MgIrTaO6 [P42nm] by r2SCAN meta-GGA → incompressibility 201 GPa
Y4AuC2S [P-6m2] by r2SCAN meta-GGA → 450 nm reflectance 48 %, 550 nm reflectance 46 %, 633 nm reflectance 40 %, 650 nm reflectance 39 %
C$_{14}$H$_{15}$BrO$_{3}$ [P2$_{1}$, No. 4] by r2SCAN+rVV10 → average atomic basin volume of carbon from Bader analysis 9.0 Å3, average atomic basin volume of hydrogen from Bader analysis 6.5 Å3, average atomic basin volume of oxygen from Bader analysis 16.9 Å3, average atomic basin volume of bromine from Bader analysis 35.3 Å3
Ba4MgTa10O30 [Imm2] by r2SCAN meta-GGA → zz component of the Mg electric-field-gradient tensor in its principal axis system 1.21 ×10²¹ V/m², η$_{Q}$(Mg) 0.67, magnitude of the Mg quadrupole coupling constant 5.83 MHz, max. NQR freq. (Mg) 1.63 MHz
C$_{9}$H$_{8}$CuN$_{4}$O$_{3}$ [P$\bar{1}$, No. 2] by HSE06 hybrid DFT → calculated band gap 3.30 eV
Zr$_{3}$NbMn$_{8}$ [Cm, No. 8] by r2SCAN meta-GGA → number of electrons in occupied 4d states per Zr atom 3.2, centroid of the occupied Zr 4d PDOS (E$_{F}$ = 0) -1.82 eV, number of electrons in occupied 4d states per Nb atom 4.4, centroid of the occupied Nb 4d PDOS (E$_{F}$ = 0) -1.79 eV, number of electrons in occupied 3d states per Mn atom 5.6, centroid of the occupied Mn 3d PDOS (E$_{F}$ = 0) -2.83 eV
Dy$_{12}$Mn$_{5}$C$_{15}$ [P$\bar{6}$2m, No. 189] by r2SCAN meta-GGA → shear modulus 75.3 GPa, Young's modulus (Y) 186 GPa, lateral contraction ratio ν 0.24, mass density 8.35 g cm⁻³, B 118 GPa, universal elastic anisotropy index 0.68
Pb6S5 [C2/m] by r2SCAN+rVV10 → elastic tensor component C$_{46}$ 21.5 GPa
NaTlTiF$_{6}$ [P312, No. 149] by r2SCAN meta-GGA → bandgap (r2SCAN, SOC not included) 3.93 eV
Zr$_{4}$BN [Imma, No. 74] by r2SCAN meta-GGA → average Bader charge of Zr 1.09 e, average Bader charge of B -2.35 e, average Bader charge of N -1.99 e
TiAl3C3 [P63/mmc] by r2SCAN meta-GGA → average atomic basin volume of titanium from Bader analysis 8.9 Å3, average atomic basin volume of aluminum from Bader analysis 4.1 Å3, average atomic basin volume of carbon from Bader analysis 18.5 Å3
Mg$_{3}$TiPt$_{2}$ [Fd$\bar{3}$m, No. 227] by r2SCAN meta-GGA → bare plasma frequency ω$_{pl}$ 2.69 eV, root-mean-square Fermi velocity 3.29 ×10⁵ m/s, resistivity–mean free path product (ρλ) 23.0 ×10⁻¹⁶ Ω m²